Computed values

compound, symmetry, case, functional, remark, result
baddeleyite-type hafnium oxide, -, "Cu interstitial defect paired with a Ba substitutional on Hf, charge +1, spin 1, about C1 symmetry, nucleus: Hf with 7 O at 2.03 to 2.37 Å, 3.35 Å from the atom with the most spin", PBEsol on HSE06 geometries, -, net unpaired spin inside the atomic Voronoi polyhedron -0.007 electrons
4H-silicon carbide, -, "Sc substitutional on Si paired with a B substitutional on Si, 4H polytype, charge -1, spin 1/2, on the hexagonal site of Si and the quasi-cubic site of Si, about Cs symmetry, nucleus: Si with 4 C at 1.87 to 1.90 Å, 1.88 Å from the atom with the most spin, mean of 2 alike", DFT-HSE06, -, net unpaired spin inside the atomic Voronoi polyhedron 0.002 electrons; Ns↑ − Ns↓ in the atom's PAW sphere -0.003 electrons; PAW-sphere p spin population of the atom -0.008 electrons; d contribution to the site's PAW-sphere spin magnetisation 0.009 electrons
zinc-blende SiGe, F-43m, "Pt on Si's site, an ordered alloy, charge +1, spin 1/2, about C3v symmetry, nucleus: Ge with 4 Si at 2.40 Å, 6.01 Å from the atom with the most spin, mean of 3 alike", DD-PBE0 on HSE06 geometries, sensitive to the k-mesh, net unpaired spin inside the atomic Voronoi polyhedron 0.026 electrons
monoclinic ZrO2, P21/c, "Mg on Zr's site next to Y on Zr's site, charge 0, spin 1/2, about C1 symmetry, nucleus: Zr with 7 O at 2.06 to 2.32 Å, 2.32 Å from the atom with the most spin", PBEsol on HSE06 geometries, -, net unpaired spin inside the atomic Voronoi polyhedron -0.004 electrons
HfSiO4, I41/amd, "Al on Si's site next to a vacancy of O, charge 0, spin 1/2, about Cs symmetry, nucleus: Hf with 7 O at 2.06 to 2.21 Å, 3.05 Å from the atom with the most spin", DFT-HSE06, -, net unpaired spin inside the atomic Voronoi polyhedron 0.089 electrons; Ns↑ − Ns↓ in the atom's PAW sphere 0.001 electrons; PAW-sphere p spin population of the atom 0.002 electrons; d contribution to the site's PAW-sphere spin magnetisation 0.046 electrons
zinc-blende GaAs, F-43m, "Ga on As's site next to interstitial H, charge 0, spin 1/2, about Cs symmetry, nucleus: Ga with 3 As at 2.43 to 2.45 Å, 1 Ga at 2.57 Å and 1 H at 2.74 Å, 2.57 Å from the atom with the most spin", PBEsol on HSE06 geometries, -, net unpaired spin inside the atomic Voronoi polyhedron 0.151 electrons
cubic yttrium oxide, -, "O vacancy defect paired with a F substitutional on O, charge 0, spin 1/2, about C1 symmetry, nucleus: Y with 4 O at 2.22 to 2.35 Å and 1 F at 2.58 Å, with the most spin", r2SCAN on HSE06 geometries, -, net unpaired spin inside the atomic Voronoi polyhedron 0.307 electrons
hexagonal lanthanum oxide, "P-3m1, No. 164", "Y substitutional on La paired with an Al substitutional on La, charge +1, spin 1/2, about C1 symmetry, nucleus: La with 7 O at 2.34 to 2.84 Å, 4.62 Å from the atom with the most spin", r2SCAN on HSE06 geometries, "a lower, rearranged state exists", net unpaired spin inside the atomic Voronoi polyhedron 0.004 electrons
HfZrO4, Pc, "Sc on Hf's site next to Y on Hf's site, polar orthorhombic phase, Hf and Zr in alternate (001) planes, charge -1, spin 1/2, about C1 symmetry, nucleus: Hf with 7 O at 2.08 to 2.23 Å, 3.58 Å from the atom with the most spin", DD-PBE0 on HSE06 geometries, this charge is never the stable one, net unpaired spin inside the atomic Voronoi polyhedron -0.004 electrons
cubic gallium phosphide, -, "H interstitial defect paired with a Si substitutional on Ga, charge +1, spin 1/2, about C3v symmetry, nucleus: Ga with 4 P at 2.35 to 2.36 Å, 5.68 Å from the atom with the most spin, mean of 3 alike", DD-PBE0 on HSE06 geometries, this charge is never the stable one, net unpaired spin inside the atomic Voronoi polyhedron 0.008 electrons
monoclinic gallium oxide, -, "Li substitutional on Ga paired with a Fe substitutional on Ga, charge 0, spin 5/2, on the Ga site with 4 O at a mean 1.84 Å and the Ga site with 6 O at a mean 2.00 Å, about C1 symmetry, nucleus: Fe with 6 O at 1.73 to 2.11 Å, part of the defect and with the most spin", DFT-HSE06, -, net unpaired spin inside the atomic Voronoi polyhedron 3.556 electrons; Ns↑ − Ns↓ in the atom's PAW sphere 0.013 electrons; PAW-sphere p spin population of the atom 0.023 electrons; d contribution to the site's PAW-sphere spin magnetisation 3.489 electrons
α-quartz GeO2, P3121, "Al on Ge's site next to Si on Ge's site, charge 0, spin 1/2, about C1 symmetry, nucleus: Si with 4 O at 1.60 to 1.63 Å, part of the defect, 3.48 Å from the atom with the most spin", PBEsol on HSE06 geometries, "HSE06, which gave the structure, may spread the hole too far", net unpaired spin inside the atomic Voronoi polyhedron -0.001 electrons
rutile SnO2, P42/mnm, "Cr on Sn's site, charge +1, spin 1/2, about D2h symmetry, nucleus: Sn with 6 O at 2.04 to 2.12 Å, 3.17 Å from the atom with the most spin, mean of 2 alike", r2SCAN on HSE06 geometries, the ground state is unsure, net unpaired spin inside the atomic Voronoi polyhedron 0.012 electrons
wurtzite AlN, P63mc, "Be on Al's site next to a vacancy of N, charge -1, spin 1/2, about Cs symmetry, nucleus: Al with 4 N at 1.86 to 1.91 Å, 5.86 Å from the atom with the most spin, mean of 2 alike", r2SCAN on HSE06 geometries, -, net unpaired spin inside the atomic Voronoi polyhedron 0.009 electrons
carbon, "Fd-3m, No. 227", "substitutional Mg paired with substitutional Be, charge -1, spin 1/2, about Cs symmetry, nucleus: C with 3 C at 1.49 to 1.50 Å and 1 Mg at 2.01 Å, with the most spin", r2SCAN on HSE06 geometries, -, net unpaired spin inside the atomic Voronoi polyhedron 0.444 electrons
quartz (silica), "P3221, No. 154", "S substitutional on O paired with a B substitutional on Si, charge +2, spin 1/2, about C1 symmetry, nucleus: S with 1 O at 1.58 Å and 1 Si at 2.36 Å, part of the defect and with the most spin", DD-PBE0 on HSE06 geometries, -, net unpaired spin inside the atomic Voronoi polyhedron 0.746 electrons
zinc-blende indium phosphide, "F-43m, No. 216", "H interstitial defect paired with an O substitutional on P, charge +1, spin 1/2, about C3v symmetry, nucleus: P with 4 In at 2.54 to 2.56 Å, 3.98 Å from the atom with the most spin, mean of 3 alike", DD-PBE0 on HSE06 geometries, this charge is never the stable one, net unpaired spin inside the atomic Voronoi polyhedron 0.056 electrons
cubic indium oxide, -, "Zn substitutional on In paired with a Mg substitutional on In, charge -1, spin 1/2, on the In site with 6 O at a mean 2.18 Å and the In site with 6 O at a mean 2.19 Å, about C1 symmetry, nucleus: In with 6 O at 2.13 to 2.25 Å, 4.8 Å from the atom with the most spin", PBEsol on HSE06 geometries, this charge is never the stable one, net unpaired spin inside the atomic Voronoi polyhedron 0.002 electrons
diamond cubic silicon, "Fd-3m, No. 227", "substitutional Ga paired with substitutional Au, charge 0, spin 1, about C3v symmetry, nucleus: Si with 4 Si at 2.34 to 2.36 Å, 3.91 Å from the atom with the most spin, mean of 6 alike", r2SCAN on HSE06 geometries, the ground state is unsure, net unpaired spin inside the atomic Voronoi polyhedron 0.035 electrons
wurtzite GaN, P63mc, "Mn on Ga's site next to a vacancy of N, charge 0, spin 5/2, about Cs symmetry, nucleus: Mn with 3 N at 2.06 Å, part of the defect and with the most spin", DD-PBE0 on HSE06 geometries, -, net unpaired spin inside the atomic Voronoi polyhedron 4.529 electrons
diamond-cubic germanium, "Fd-3m, No. 227", "substitutional N paired with substitutional In, at the measured lattice, charge -1, spin 1/2, about C3v symmetry, nucleus: Ge with 4 Ge at 2.45 to 2.47 Å, 6.36 Å from the atom with the most spin, mean of 6 alike", DFT-HSE06, the cell is far too small for this state; sensitive to the k-mesh, net unpaired spin inside the atomic Voronoi polyhedron 0.013 electrons; Ns↑ − Ns↓ in the atom's PAW sphere 0.005 electrons; PAW-sphere p spin population of the atom 0.003 electrons
sinoite (disilicon dinitride oxide), -, "Mn substitutional on Si, charge -1, spin 2, about C1 symmetry, nucleus: Mn with 1 O at 1.81 Å and 3 N at 1.87 to 1.96 Å, part of the defect and with the most spin", PBEsol on HSE06 geometries, -, net unpaired spin inside the atomic Voronoi polyhedron 3.479 electrons
zircon (ZrSiO4), -, "H interstitial defect paired with an Al substitutional on Si, charge -1, spin 1/2, about C1 symmetry, nucleus: O with 1 Si at 1.61 Å and 2 Zr at 2.21 to 2.22 Å, 2.22 Å from the atom with the most spin", r2SCAN on HSE06 geometries, this charge is never the stable one, net unpaired spin inside the atomic Voronoi polyhedron 0.027 electrons
β-silicon nitride, -, "Ti substitutional on Si paired with a Si antisite on the N site, charge 0, spin 1/2, on the N site with 3 Si at a mean 1.73 Å, about Cs symmetry, nucleus: Si with 4 N at 1.72 to 1.73 Å, 3.53 Å from the atom with the most spin, mean of 2 alike", r2SCAN on HSE06 geometries, -, net unpaired spin inside the atomic Voronoi polyhedron 0.005 electrons